{"compound": "SiHMe3 adsorbed on Si(111), with one H on each top Si atom", "system": "coverage 0.87 per nm², intact", "method": "r²SCAN+rVV10", "net Bader charge of the adsorbate [e]": -0.01, "adsorption-induced change in vacuum level, ΔE_vac [eV]": 0.14}
{"compound": "InCl3 adsorbed on bare Ir(111)", "system": "coverage 0.98 per nm², intact", "method": "r²SCAN+rVV10", "remark": "at best metastable, as a reacted form is lower in r2SCAN+rVV10", "net Bader charge of the adsorbate [e]": -0.22, "work function change upon adsorption [eV]": 0.46}
{"compound": "Al(CH3)2 adsorbed on Ru(0001)", "method": "rev-vdW-DF2", "remark": "some starts fell apart, so it may be short-lived", "net Bader charge of the adsorbate [e]": 0.77, "adsorbate-induced work function change, one adsorbate per 1.02 nm² [eV]": -0.47, "highest harmonic wavenumber of the adsorbate [cm⁻¹]": 3024}
{"compound": "Mo(NMe2)4 adsorbed on amorphous SiO2 with 4.1 F per nm²", "system": "coverage 0.69 per nm², intact", "method": "r²SCAN+rVV10", "remark": "one small patch, and a learned potential made the glass; the surface is metastable, as it has a lower form; at best metastable, as a reacted form is lower in r2SCAN+rVV10", "net Bader charge of the adsorbate [e]": 0.10, "adsorption-induced change in vacuum level, ΔE_vac [eV]": -1.28}
{"compound": "hexafluorobutadiene adsorbed on bare Mo(110)", "system": "coverage 0.89 per nm², intact", "method": "r²SCAN+rVV10", "remark": "at best metastable, as a reacted form is lower in r2SCAN+rVV10", "net Bader charge of the adsorbate [e]": -1.82, "work function change upon adsorption [eV]": 0.38}
{"compound": "NiCp2 adsorbed on bare Rh(111)", "system": "coverage 1.01 per nm², intact", "method": "r²SCAN+rVV10", "remark": "partly dissociated, with a bond stretched by over 18%; the clean slab may have lower forms", "net Bader charge of the adsorbate [e]": -0.19, "work function change upon adsorption [eV]": -1.50, "size of the Hirshfeld-partitioned spin moment on the adsorbed species [μ_B]": 0.55}
{"compound": "CCCHCC adsorbed on Al-terminated θ-CuAl2(001)", "method": "rev-vdW-DF2", "net Bader charge of the adsorbate [e]": -2.74, "adsorbate-induced work function change, one adsorbate per 1.46 nm² [eV]": -0.15, "highest harmonic wavenumber of the adsorbate [cm⁻¹]": 3058}
{"compound": "CH3C(CH)NC(CH3)(O)NC(CH2)CH2 adsorbed on Cu(111)", "method": "rev-vdW-DF2", "net Bader charge of the adsorbate [e]": -1.73, "adsorbate-induced work function change, one adsorbate per 1.41 nm² [eV]": -0.73, "highest harmonic wavenumber of the adsorbate [cm⁻¹]": 3098}
{"compound": "adsorbed TiCl on N/Ti-terminated TiN(100)", "method": "rev-vdW-DF2", "net Bader charge of the adsorbate [e]": 0.14, "adsorbate-induced work function change, one adsorbate per 1.07 nm² [eV]": 0.42, "highest harmonic wavenumber of the adsorbate [cm⁻¹]": 360}